{"compound": "SnO₂ (101)/TlAgTe (101) heterointerface", "method": "r²SCAN+rVV10 with HSE06 band edges", "valence offset (film less substrate) [eV]": -2.85, "conduction offset (film less substrate) [eV]": -0.88}
{"compound": "interface between Ca₃W and amorphous ZrO₂", "method": "r²SCAN with HSE06 band edges", "remark": "a learned potential made the glass; doubtful", "hole barrier [eV]": 4.382}
{"compound": "CdZnTe₂ (001)/Sc₃Si₅ interface", "method": "r²SCAN with HSE06 band edges", "remark": "this method failed a lab check: a barrier's change between two contacts on one III–V crystal; this method failed a lab check: a barrier's change between two nitrides or other such compounds on Si or Ge", "electron barrier [eV]": 0.17, "hole barrier [eV]": 1.31}
{"compound": "P-4m2 InGaP2(100) [zincblende (110)] on I41/amd TaBO4(100)", "method": "r²SCAN+rVV10", "work of separation [J/m²]": 1.17, "shortest distance across [Å]": 2.15, "interface dipole [eV]": -0.43}
{"compound": "V2H on InGaAs2(001)", "method": "r²SCAN with HSE06 band edges", "remark": "this method failed its lab check", "electron barrier [eV]": -0.10, "hole barrier [eV]": 0.61}
{"compound": "film of YScO₃ (100) on Ir (100)", "method": "r²SCAN+rVV10", "remark": "an idealized interface; this method failed its lab check", "inverse interface capacitance with frozen ions [m²/F]": -0.6, "added equivalent oxide thickness with frozen ions [Å]": -0.2}
{"compound": "film of MgSiAs₂ (001) on Ba₂SnO₄ (001)", "method": "r²SCAN+rVV10", "work of separation [J/m²]": 0.88, "shortest distance across [Å]": 1.98, "interface dipole [eV]": 4.02}
{"compound": "film of tetragonal ZrO₂ (001) on Cu (100)", "method": "r²SCAN+rVV10", "remark": "this method missed its lab check", "static permittivity of the film's bulk crystal along the normal": 18.1, "electronic permittivity of the film's bulk crystal along the normal": 4.73}
{"compound": "Rh (001) bonded to tetragonal zirconia-structured HfO₂ (101)", "method": "r²SCAN+rVV10", "remark": "this method failed a lab check: a work of adhesion's change between two substrates", "work of separation [J/m²]": 1.64, "work of adhesion (at most twice the metal's surface energy) [J/m²]": 1.64, "contact angle [degrees]": 118}
{"compound": "ZnO (0001̄)/BaSi₆ interface", "method": "r2SCAN", "interface energy [J/m²]": -3.43}
{"compound": "CaI₂ (0001)/ThCl₄ (100) heterointerface", "method": "r²SCAN+rVV10 with HSE06 band edges", "valence offset (film less substrate) [eV]": 2.42, "conduction offset (film less substrate) [eV]": 1.63}
{"compound": "film of PrH₂ (110) on AgAlO₂ (101̄0)", "method": "r²SCAN+rVV10", "remark": "this method failed a lab check: work of separation", "work of separation [J/m²]": 1.36}